First-principles data

crystal & space group & system & functional & remark & result \\
\hline
In-Zn-O in the amorphous phase (In:Zn at. ratio 1:3) & - & In atom (bonded to 4 O; 3.94 Å from the defect) at an O vacancy holding one H (charge +1; as H on metal; the missing O was bonded to 1 In and 3 Zn; nearest metals Zn at 1.8 Å, Zn at 2.0 Å, In at 2.4 Å, Zn at 2.5 Å and Zn at 3.0 Å) & HSE06 on r2SCAN geometries & such values missed their lab check, which had only other elements; a learned potential made the glass & quadrupole coupling constant C_Q of ¹¹⁵In -198 MHz \\
4H-carborundum & - & boron–carbon complex (B_Si–C_Si), 4H polytype, charge +1, on the Si site with 4 C at 1.88 to 1.89 Å, atom: Si with 4 C at 1.86 to 1.95 Å, 3.1 Å from the defect & r²SCAN & - & net Bader charge on Si in the ground state 2.71 e; shift in the QTAIM atomic charge of Si from its value in the defect-free crystal -0.03 e \\
reaction Al(C2H5)2(Cp)* → Al(C2H5)(Cp)* + C2H5* on Al/Cu-terminated η2-CuAl(001) (axes b < c < a) & - & - & harmonic transition-state theory on rev-vdW-DF2 & this method missed its lab check on barriers; an adsorbate's ring lies on the surface, and has nearly left its metal & decadic logarithm of the forward rate coefficient in s⁻¹ at 200 °C 11.6; decadic logarithm of the forward rate coefficient in s⁻¹ at 300 °C 12.1; decadic logarithm of the forward rate coefficient in s⁻¹ at 400 °C 12.5 \\
CuZn & Pm-3m & in tension along [100], other stresses relaxed & r²SCAN & - & transverse strain perpendicular to the loading direction and to [010] at 1% tensile strain -0.5 %; transverse strain perpendicular to the loading direction and to [010] at 2.5% tensile strain -1.2 %; transverse strain perpendicular to the loading direction and to [010] at 3.1% tensile strain -1.4 %; transverse strain perpendicular to the loading direction and to [010] at 3.8% tensile strain -1.7 %; transverse strain perpendicular to the loading direction and to [010] at 4.4% tensile strain -2.0 %; transverse strain perpendicular to the loading direction and to [010] at 5% tensile strain -2.3 % \\